{"compound": "GaAlO3", "space_group": "Cm, no. 8", "method": "r2SCAN", "remark": "without LO-TO splitting", "maximum zone-center phonon frequency (no LO-TO splitting) [1/cm]": 806}